Calculated properties

| compound | symmetry | system | functional | remark | result |
|---|---|---|---|---|---|
| Na2TlPSe4 | I-42m | at 6 GPa | r2SCAN | - | lattice parameter along the a axis 7.132 Å; unit cell dimension c 7.431 Å; calculated density 5.248 g/cc; ⟨d$_{NN}$⟩ 2.446 Å; minimum first-shell distance around Tl 3.202 Å; longest Tl bond length in the first coordination shell 4.021 Å |
| monoclinic SnSSe | Cc, monoclinic | - | r2SCAN | doubtful: two programs disagree under PBEsol | lattice parameter along the a axis 8.494 Å; lattice parameter b 8.549 Å |
| orthorhombic Nb$_5$Ge | Cmmm, orthorhombic | - | r2SCAN | - | lattice parameter along the a axis 4.428 Å; lattice parameter b 13.62 Å; unit cell dimension c 3.474 Å; calculated density 8.512 g/cc; ⟨d$_{NN}$⟩ 2.801 Å |
| tetragonal ordered Hf$_2$Ge$_{0.5}$Si$_{0.5}$ | I422, tetragonal | - | r2SCAN | - | lattice parameter along the a axis 6.576 Å; unit cell dimension c 5.234 Å; calculated density 11.95 g/cc; ⟨d$_{NN}$⟩ 2.744 Å; average distance d$_{avg}$ from Hf to the 15 nearest atoms 3.185 Å |